DFT results

Within optB88-vdW//rev-vdW-DF2, the reaction HCOOH* → HCO* + OH* on Ru(10-15) precovered with 2.2 tmm per nm² (1.35 nm² cell, tmm: trimethylenemethane) (remark: the same calculation in rev-vdW-DF2 missed its lab check on clean surfaces' barriers; the layer has a lower arrangement that the search missed; counts from the reactant's rearranged layer; the search may have missed a lower arrangement of the layer; any barrier to entering the layer is left out) is found to have an energy of the activated complex relative to the reactant in the gas phase of -0.84 eV.